crystal; symmetry; functional; result
Zr3RuO; Cmcm; PBEsol; θD from elastic constants 403.4 K
MgZnSi2P4; I-4; DD-RSH-CAM; calculated band gap Eg 2.0 eV